Simulation summary

Ca1 Ir2 Si1 Ti1 (space group #119) | DFT-r2SCAN | density of states at the Fermi level: 0.66 per eV per atom